Computed values

According to LDA, YPdAu₂ (Pmmn, orthorhombic) has a net magnetic moment of 0.00 μB per atom.
According to r2SCANh, Mg₈Hg₈Si₁₆BiAs₃₁ (P1, triclinic) has a net magnetic moment of 0.00 μB per atom.